Simulation summary

When GB diffusion of Te in the Σ5 (210)[001] symmetric tilt GB of fcc Ag is calculated with RPBE (remark: the same calculation in r2SCAN missed its lab check), the segregation energy, E_seg, with respect to the most stable bulk site in Ag (negative for attraction) is -0.47 eV.